[HSE06 ΔSCF on r2SCAN geometries] diamond (C), substitutional Be atom next to a substitutional Mg atom, charge -2, atom: Mg with 1 Be at 1.92 Å and 12 C at 1.92 to 2.60 Å, part of the defect (remark: such values missed their lab check, which had only other elements; one k-point can split like atoms by about 0.3 eV; the frozen core may make Mg's shifts 10 to 20% too large): ΔEB(Mg 2p) relative to Mg_C (q = -2) = 1.36 eV